{"formula": "AgCl6K2Y", "sg": "P21/c, no. 14", "xc": "r2SCAN+rVV10", "hole effective mass perpendicular to the ab plane [m_0]": 1.3, "hole effective mass along b [m_0]": 5.6, "a-axis hole effective mass [m_0]": 6.2}
{"formula": "Cu8S6Si", "sg": "Pmn21, no. 31", "xc": "DFT-r2SCAN", "c-axis hole effective mass [m_0]": 1.7, "hole effective mass along b [m_0]": 1.8, "a-axis hole effective mass [m_0]": 3.1}
{"formula": "C8H12CuN4O6V2", "sg": "P21/c, no. 14", "xc": "r2SCAN+rVV10", "hole effective mass along b [m_0]": 45}
{"formula": "BiLaSe3", "sg": "Pnma, no. 62", "xc": "r2SCAN+rVV10", "a-axis hole effective mass [m_0]": 0.53, "hole effective mass along b [m_0]": 0.83, "c-axis hole effective mass [m_0]": 1.2}